[hybrid DFT (HSE06)] PdPt4S8 (R-3m): theoretical SOC-corrected band gap = 0.00 eV
[r²SCAN+rVV10] RbLiInI3 (P21/m): d_NN(Li–I) = 2.70 Å, d_NN(In–I) = 3.19 Å, d_NN(Rb–I) = 3.61 Å
[DFT (r2SCAN)] Ta2VRu (Fm-3m): mean V spin magnetic moment including the spin polarization it induces = 0.84 μB
[r²SCAN+rVV10] RbSbS2 (P-1): elastic constant C11 = 33.5 GPa, elastic constant C12 = 13.4 GPa, elastic constant C13 = 11.3 GPa, elastic constant C22 = 37.5 GPa, elastic constant C23 = 9.2 GPa, elastic constant C33 = 59.7 GPa
[r²SCAN+U] RbLi6NpO6 (R-3m): average Rb Bader charge = 0.78 e, average Li Bader charge = 0.88 e, average Np Bader charge = 2.63 e, average O Bader charge = -1.45 e
[r²SCAN+rVV10] C4H8Br4Si (P-421c): mean energy of the filled bromine 4p states measured from the valence band edge = -1.34 eV
[DFT (r2SCAN)] cesium hexafluoroniobate(V) (R-3): ab-plane hole mass = 27 m0
[r²SCAN + spin-orbit coupling] RbSrInBr6 (P-31c): r2SCAN band gap with spin-orbit coupling = 3.36 eV
[DFT (r2SCAN)] perovskite PrRhO3: number of electrons in occupied 5d states per Pr atom = 1.2, mean energy of the filled praseodymium 5d states measured from the valence band edge = -4.40 eV, number of electrons in occupied 4d states per Rh atom = 7.3, mean energy of the filled rhodium 4d states measured from the valence band edge = -2.76 eV, number of electrons in occupied 2p states per O atom = 4.9, mean energy of the filled oxygen 2p states measured from the valence band edge = -4.01 eV
[r²SCAN+U+rVV10] C3H3LiMnO6 (P213): number of electrons in occupied 2p states per O atom = 4.8, mean energy of the filled oxygen 2p states measured from the valence band edge = -4.46 eV
[r²SCAN+U] La3YCu2O8 (P4mm): maximum local spin magnetic moment μ_spin within a sphere = 0.57 μB
[DFT (r2SCAN)] Y3Ru4Ga4 (I-43m): reflectance at 450 nm = 48 %, reflectance at 550 nm = 46 %, reflectance at 633 nm = 46 %, reflectance at 650 nm = 46 %